Pt2 Se3 Te3 W1 in No. 8, at p = 4 GPa
functional: GAM
calculated bandgap energy: 0.00 eV

Br2 Cl2 K2 Mg1 in No. 139
functional: DD-RSH-CAM
calculated bandgap energy: 7.57 eV